First-principles data

Compound & Case & Method & Remark & Result \\
\hline
pristine Cu(111) & reaction [C4H9S]* + CoCp(CO)2 → C5H5* + [C4H9S]Co(CO)2 (CoCp(CO)2 = dicarbonyl(cyclopentadienyl)cobalt) at a full inhibitor layer of butanethiol (bound by BuSH → C4H9S* + ½ H2; 6.1 per nm²), A = 1.48 nm² per cell & rev-vdW-DF2//r²SCAN+rVV10 & not checked against measurements; an inhibitor lifts off the surface, over an unknown barrier; from a constrained structure, not a true saddle; its electronic state is in doubt & TS energy relative to separated reactants 3.37 eV; activation energy Ea referenced to the adsorbed state 3.72 eV \\
bare Ru(0001) & reaction Ru(EtCp)2 → C14H17Ru* + H* (by C-H scission; Ru(EtCp)2 = bis(ethylcyclopentadienyl)ruthenium) at a full inhibitor layer of octylphosphonic acid (bound by OctPO3H2 → PC8H18O3* + ½ H2; 5.7 per nm²), less one molecule per cell,, 1.57 nm² cell & r²SCAN+rVV10 & not checked against measurements; from a constrained structure, not a true saddle; the reference layer relaxed to a lower form & TS energy relative to separated reactants 2.79 eV; activation energy Ea referenced to the adsorbed state 3.41 eV; change in transition-state energy on inhibition, inhibited minus uninhibited, most favourable site on each surface 5.08 eV \\
bare TiN(100) & reaction [C6H5N]H* + Si2Cl6 → [C6H5N]Si(SiCl3)Cl2* + HCl at a full inhibitor layer of aniline (bound by aniline → C6H6N* + ½ H2; 4.5 per nm²), less one molecule per cell,, 1.78 nm² cell & optB88-vdW//r²SCAN+rVV10 & not checked against measurements; from a constrained structure, not a true saddle & TS energy relative to separated reactants 0.78 eV; activation energy Ea referenced to the adsorbed state 1.51 eV \\
pristine W(110) & reaction [C4H9S]* + Mo(NMe2)4 → NMe2* + [C4H9S]Mo(NMe2)3 (Mo(NMe2)4 = tetrakis(dimethylamido)molybdenum) at a full inhibitor layer of butanethiol (bound by BuSH → C4H9S* + ½ H2; 6.1 per nm²), A = 1.48 nm² per cell & optB88-vdW//r²SCAN+rVV10 & not checked against measurements; a structure isn't fully relaxed; an inhibitor lifts off the surface, over an unknown barrier; from a constrained structure, not a true saddle; its electronic state is in doubt & TS energy relative to separated reactants 7.45 eV; activation energy Ea referenced to the adsorbed state 8.07 eV \\
amorphous HfO2 with 6.7×10¹⁴ OH/cm² & reaction O-H* + HfCp(NMe2)3 → O-Hf(C5H5)(NMe2)2* + HNMe2 (HfCp(NMe2)3 = (cyclopentadienyl)tris(dimethylamido)hafnium) at a full inhibitor layer of benzotriazole (bound by benzotriazole + OH* → C6H4N3* + H2O; 4.2 per nm²), A = 1.19 nm² per cell & optB88-vdW//r²SCAN+rVV10 & not checked against measurements; a surface atom is drawn up, over an unknown barrier; from a constrained structure, not a true saddle; one patch of a glass that a learned potential made & TS energy relative to separated reactants 3.22 eV; activation energy Ea referenced to the adsorbed state 4.41 eV; change in transition-state energy on inhibition, inhibited minus uninhibited, most favourable site on each surface 4.96 eV \\
methylated amorphous SiO2 with 2.8 Si-CH3/nm² and 1.4 OH/nm² (model of SiOCH) & reaction O-H* + CoCp(CO)2 → O-Co(CO)2* + CpH (CoCp(CO)2 = dicarbonyl(cyclopentadienyl)cobalt) at a full inhibitor layer of acetic acid (bound by AcOH + OH* → C2H3O2* + H2O; 0.7 per nm²), A = 1.45 nm² per cell & rev-vdW-DF2//r²SCAN+rVV10 & not checked against measurements; one patch of a glass that a learned potential made; the slab may have a lower form & TS energy relative to separated reactants 1.84 eV; activation energy Ea referenced to the adsorbed state 2.42 eV; change in transition-state energy on inhibition, inhibited minus uninhibited, most favourable site on each surface 0.71 eV; energy change of reaction from isolated reactants to adsorbed products 1.11 eV; energy of the separated products relative to the separated reactants 2.07 eV \\